| crystal | space group | case | functional | remark | result |
|---|---|---|---|---|---|
| gas-phase dissociative ionization e⁻ + AlH2(iBu) → AlH(iBu) + H⁺ + 2 e⁻ | - | - | B2GP-PLYP-D3(BJ)//ωB97X-D3(BJ) | not checked against measurements | thermochemical threshold energy at 0 K 17.08 eV |
| reaction Ru(PhEt)(chd)(g) + 16 N2O(g) → Ru(s) + C6H6(g) + 8 CO2(g) + 6 H2(g) + 16 N2(g) | - | PhEt: ethylbenzene, chd: 1,3-cyclohexadiene | optB88-vdW//rev-vdW-DF2 | this method missed its lab check, putting depositions too far uphill | electronic reaction energy -37.51 eV; reaction free energy with each gas at 1 bar (200 °C) -48.71 eV; reaction free energy with each gas at 1 bar (300 °C) -50.66 eV; reaction free energy with each gas at 1 bar (400 °C) -52.66 eV |
| a-InZnO (In:Zn = 1:5) | - | O atom (bonded to 1 In and 3 Zn at 1.97 to 2.20 Å), quenched, defect-free, sample ID 2 | r²SCAN with semicore states | such values missed their lab check; a learned potential made the glass | quadrupole coupling C_Q of ¹⁷O 2.20 MHz |
| dissociative electron ionisation of an isolated HNSi molecule giving neutral SiN, H⁺ and 2 outgoing electrons | - | parent molecule: iminosilylene | PBE0-D3(BJ)//ωB97X-D3(BJ) | not checked against measurements | thermochemical threshold energy at 0 K 18.96 eV |
| monoclinic HfO2 | P21/c | Al on Hf's site next to interstitial F, charge -1, spin 1/2, about C1 symmetry, nucleus: O with 3 Hf at 2.06 to 2.13 Å, 2.49 Å from the atom with the most spin | r²SCAN on HSE06 geometries | this charge is never the stable one; in a test radical the isotropic part was over 25% off the all-electron value | isotropic ¹⁷O hyperfine coupling a -8.55 MHz; axial ¹⁷O hyperfine coupling b (A∥ = a + 2b) -7.39 MHz |
| NH on clean RuAl(110) | - | undissociated, 1.00 molecules/nm² | r²SCAN+rVV10 | - | net Bader charge on the adsorbate -1.02 e; work function change on adsorption -0.23 eV; magnitude of the adsorbate's Hirshfeld spin moment 0.00 μB |
| Mo native oxide, modeled as a-MoO3 with 4.1 OH/nm² | - | bis(cyclopentadienyl)dihydridomolybdenum adsorbed, 10 Pa gas pressure, 1.46 nm² cell | transition-state theory on r²SCAN+rVV10 | not checked against measurements; one patch of a glass that a learned potential made | log10 of the equilibrium fractional coverage by the intact molecule, ignoring reactions (250 °C) 0.0 |
| the gas-phase reaction Hf(MeCp)(NEtMe)3 → Hf(MeCp)(NEtMe)2 + NEtMe | - | - | PBE0-D3(BJ) | not checked against measurements | bond dissociation enthalpy at 298 K 357.8 kJ/mol; reaction entropy at 298 K and 1 bar 219 J/(mol K) |
| O interstitial in amorphous InGaZnO4 (cooling rate 270 K/ps) | - | charge -2, as an oxide ion, with O bonded to Ga at 1.88 Å, Zn at 2.00 Å, Zn at 2.05 Å, Ga at 2.11 Å | DFT (r2SCAN) | a learned potential made the glass | highest harmonic wavenumber of the defect's atoms, with the host held 593 cm-1; Bader charge of that O -1.32 e |
| rhodium silicide (RhSi) | P213 | stoichiometric composition | RPBE + transition-state theory with r²SCAN vibrations | the same calculation in r2SCAN missed its lab check on diffusion in compounds; a lower path may exist | Arrhenius activation energy at 300 °C of the net-transport (not tracer) diffusivity of whole formula units 3.06 eV; log10 of the net-transport (not tracer) diffusivity of whole formula units in cm²/s at 100 °C -41.0; log10 of the net-transport (not tracer) diffusivity of whole formula units in cm²/s at 300 °C -26.6; log10 of the net-transport (not tracer) diffusivity of whole formula units in cm²/s at 400 °C -22.6 |
| gaseous SiH(SiH3)2 | - | name: hydridobis(silyl)silicon | CCSD(T)//ωB97X-D3(BJ) | - | adiabatic ionization energy 7.38 eV |
| ZrO2 on Al2O3 (both amorphous) | - | O atom (bonded to 1 H at 1.00 Å and 2 Al at 1.80 to 1.82 Å; bonded to the added H; 2.9 Å into the amorphous Al2O3 from the interface) at interstitial H (charge +1; 2.2 Å into the amorphous Al2O3 from the interface) in a stack | PBEsol ΔSCF on HSE06 geometries | atoms' shifts narrowly missed their lab check; one small model of the interface; includes a wider rearrangement of the stack | core-level O 1s binding-energy shift (relative to the same atom without the defect) 1.81 eV; initial-state part of the O 1s shift (relative to the same atom without the defect) 1.43 eV; final-state (screening) part of the O 1s shift (relative to the same atom without the defect) 0.38 eV |